{"compound": "Sr2TiSnO6", "space_group": "Amm2", "method": "PBEsol", "remark": "doubtful", "computed Eg (direct) [eV]": 2.972}
{"compound": "LaBi2FeO6", "space_group": "R3", "method": "PBEsol", "V/N [Å^3/atom]": 15}
{"compound": "Li3SI", "space_group": "R3", "method": "r²SCAN+D4", "reciprocal of the direction-averaged inverse hole effective mass [m_e]": 0.771, "isotropic shear modulus μ (Hill approximation) [GPa]": 17.20, "isotropic Young's modulus in the Voigt–Reuss–Hill (VRH) scheme [GPa]": 42.71, "elastic stiffness coefficient c11 [GPa]": 49.68, "elastic stiffness coefficient c12 [GPa]": 12.74}
{"compound": "BaZrGe2", "space_group": "Pmn2_1", "system": "under uniaxial strain of -1% in the [010] direction", "method": "rSCAN", "computed VBM–CBM gap [eV]": 0.0}